DFT (r2SCAN) predicts that RuRb2Te3O12 [#166] has a Ru quadrupolar coupling magnitude of 170 MHz, a highest pure quadrupole resonance frequency of ruthenium of 51.1 MHz, a tellurium electric field gradient (V_zz) of -17.1 ×10²¹ V/m² and an EFG asymmetry parameter η at the Te site of 0.17.
r2SCAN+rVV10 gives Ho21Cs6S34Cl [#12] a K_0 of 50 GPa.
r2SCAN+rVV10 predicts that K2Np3SnS8 [R3m] has a hull distance of 134 meV per atom, a cohesive energy per atom of 4.71 eV atom⁻¹, a mass density of 4.51 g/cm³ and a ΔE_f with SOC of -1.520 eV atom⁻¹.
DFT (r2SCAN) predicts that Al5Ag4La2 [#69] has a lanthanum electric field gradient (V_zz) of 8.39 ×10²¹ V/m², an EFG asymmetry parameter η at the La site of 0.18, a La quadrupolar coupling magnitude of 41.8 MHz, a highest pure quadrupole resonance frequency of lanthanum of 8.92 MHz, a silver electric field gradient (V_zz) of -7.12 ×10²¹ V/m² and an EFG asymmetry parameter η at the Ag site of 0.19.
r2SCAN+U gives MnBe2SrF8 [#12] a Be quadrupolar coupling magnitude of 0.196 MHz, a highest pure quadrupole resonance frequency of beryllium of 0.099 MHz, a manganese electric field gradient (V_zz) of -4.93 ×10²¹ V/m², an EFG asymmetry parameter η at the Mn site of 0.63, a Mn quadrupolar coupling magnitude of 39.3 MHz and a highest pure quadrupole resonance frequency of manganese of 11.0 MHz.
DFT (r2SCAN) predicts that Ru3CoCa2Ge4 [#115] has a Co quadrupolar coupling magnitude of 12.8 MHz and a highest pure quadrupole resonance frequency of cobalt of 2.74 MHz.
DFT (r2SCAN) gives Al2MgGe2 [#164] a R(450 nm) of 60 %, a R(550 nm) of 52 %, a R(633 nm) of 48 % and a R(650 nm) of 47 %.
DFT (r2SCAN) gives Pt2Rh5W [#139] an occupation n_5d per W atom of 4.6, an occupied W 5d band center relative to the Fermi level of -3.72 eV, an occupation n_4d per Rh atom of 8.2, an occupied Rh 4d band center relative to the Fermi level of -3.15 eV, an occupation n_5d per Pt atom of 8.9 and an occupied Pt 5d band center relative to the Fermi level of -3.53 eV.
DFT (r2SCAN) gives Zn5Cu4Fe [#123] an iron electric field gradient (V_zz) of 5.13 ×10²¹ V/m² and an EFG asymmetry parameter η at the Fe site of 0.00.
DFT (r2SCAN) predicts that TaHfInO6 [#163] has a m_e* (DOS) of 1.3 m_0, an electron effective density of states (Nc) at 300 K of 3.8e+19 cm^-3, a CB1–CB2 separation of 0.68 eV, an effective mass of a hole (m*_h) of 2.3 m_0, a m_dh* of 6.9 m_0 and a N_V (300 K) of 4.6e+20 cm^-3.
DFT (r2SCAN) predicts that HfCoCsS3 [#11] has a magnetic moment per atom of 0.00 μB per atom.
DFT (r2SCAN) gives MgCeLi2Se4 [#10] a hull distance of 37 meV per atom, a cohesive energy per atom of 3.96 eV atom⁻¹ and a mass density of 4.59 g/cm³.
hybrid DFT (HSE06) predicts that FeGd2C2 [#12] has a theoretical band gap E_g of 0.00 eV.
DFT (r2SCAN) predicts that OsRb3H7 [#136] has a V/N of 17.2 Å3/atom.
DFT (r2SCAN) gives Ru2MgBa3O9 [#194] a magnetic moment per atom of 0.00 μB per atom.
r2SCAN+U gives Mn3O5B [#55] a G-modulus of 52.9 GPa, an E of 143 GPa, a Poisson's ratio of 0.35, a mass density of 4.57 g/cm³, a bulk modulus (K) of 161 GPa and a universal elastic anisotropy index of 1.2.